First-principles data

At the AM05 level, the (10-10) surface of Mg4Pd2Ag3 (P-3m1) (3.9 Å film) shows a work function φ of 3.25 eV.
According to DFT-r2SCAN, substitutional Co on the Rh site (Co_Rh) (5-fold site) in tetragonal ZnRh3La2Si4 (P-4m2) (1 of 12 replaced) has a substitution energy E_sub of 0.93 eV.